Q: What does r2SCAN give for Ga2AlP3 in Cmc21, #36?
A: The lowest q = 0 optical phonon frequency ν_opt (minus sign if imaginary) is 87.68 cm^-1, the isotropic average of the lattice thermal conductivity tensor at 300 K is 51.17 W/m·K and the directionally averaged lattice thermal conductivity at 300 K without isotope scattering is 52.12 W/m·K.

Q: What does r²SCAN+rVV10 give for Ge3Te4 in R-3m, #166 (at the lattice parameters of Sn3Te4)?
A: The lowest q = 0 optical phonon frequency ν_opt (minus sign if imaginary) is 12.07 cm^-1.

Task: estimate the r2SCAN result for NiSbO2 in C2221, #20 (ε_[100] = +1%, uniaxial).
Answer: lowest q = 0 optical phonon frequency ν_opt (minus sign if imaginary) 60.71 cm^-1

Task: estimate the PBEsol result for La2AgCuSi2 in P-6m2, #187.
Answer: lowest q = 0 optical phonon frequency ν_opt (minus sign if imaginary) 45.16 cm^-1, phonon-limited basal-plane resistivity at 300 K 32.25 μΩ·cm, phonon-induced electrical resistivity in the c direction at 300 K 303.0 μΩ·cm, electron-phonon coupling parameter 0.220 and electron mean free path at 300 K 10.22 nm

Task: estimate the GAM result for Ba2MgSeO6 in Fm-3m, #225.
Answer: lowest q = 0 optical phonon frequency ν_opt (minus sign if imaginary) 133.8 cm^-1

Task: estimate the HSE06+D3(BJ) result for Cu2Bi2O2SSe in P4mm, #99.
Answer: lowest q = 0 optical phonon frequency ν_opt (minus sign if imaginary) 58.51 cm^-1

Q: What does MACE-MPA-0 (machine-learned potential) give for MgIn in P4/mmm, #123?
A: The lowest q = 0 optical phonon frequency ν_opt (minus sign if imaginary) is 128.2 cm^-1.

Task: estimate the SevenNet-0 (machine-learned potential) result for Hf4SiP in I422.
Answer: lowest q = 0 optical phonon frequency ν_opt (minus sign if imaginary) 88.86 cm^-1